Computed values

HSE06+D3(BJ) run on GaTe (space group R-3m), +0.75% uniaxial strain along [11-20] finished: calculated energy gap = 0.45 eV [expt.: unstrained GaTe (layered, C2/m): band gap = 1.66 eV (300 K)]